Computed values

Task: estimate the DFT (PBEsol) result for CdTa3B8 [P6/mmm].
Answer: E_form -0.4 eV atom⁻¹

Task: estimate the DFT (PBEsol) result for ZnTiZr [I4mm, No. 107].
Answer: E_form -0.1 eV atom⁻¹

Task: estimate the DFT-LDA result for In2Al2PSb3 [P-4m2].
Answer: E_form -0.1 eV atom⁻¹

Q: What does r2SCAN meta-GGA give for MgCdAsO₄F [C2/c, No. 15]?
A: The E_form is -2.1 eV atom⁻¹.

Q: What does r2SCAN+rVV10 give for MnScRbCl₆ [P312, No. 149]?
A: The E_form is -2.2 eV atom⁻¹.

Task: estimate the LAK result for Sr2ScTaO6 [P4/mmm].
Answer: E_form -3.5 eV atom⁻¹

Q: What does PET-MAD-S 1.6 (machine-learned potential) give for TiAg₂MgSe₄ [I-4, No. 82]?
A: The E_form is -0.8 eV atom⁻¹.

Task: estimate the HSE06 hybrid DFT result for SnIn₂CdO₆ [R-3, No. 148] (remark: doubtful: it includes the strain energy of another functional's geometry).
Answer: E_form -1.5 eV atom⁻¹

Task: estimate the PET-OMAD-S (machine-learned potential) result for PtIrMoW [Pmmm, No. 47].
Answer: E_form -0.3 eV atom⁻¹

Task: estimate the DFT (PBEsol) result for GaMg₂AgSe₄ [I-42m, No. 121].
Answer: E_form -0.8 eV atom⁻¹

Q: What does r2SCAN meta-GGA give for GaAlInP₂Sb [Cm, No. 8]?
A: The E_form is -0.3 eV atom⁻¹.

Q: What does r2SCAN meta-GGA give for HfZr5AuSn [Pmm2]?
A: The E_form is -0.4 eV atom⁻¹.